Computed values

a-InGaZnO4 at a low density of 5.53 g/cm³, O atom (bonded to 1 In and 3 Zn; 3.86 Å from the defect) at an O vacancy holding one H (charge +1; as H on metal; the missing O was bonded to 1 Ga and 3 Zn; nearest metals Ga at 1.9 Å, Zn at 2.1 Å, Zn at 2.7 Å, Zn at 3.3 Å and Zn at 3.4 Å) by HSE06 on r2SCAN geometries (remark: such values missed their lab check; a learned potential made the glass; the sign means little, as η is near 1) => nuclear quadrupole coupling constant C_Q of ¹⁷O -3.42 MHz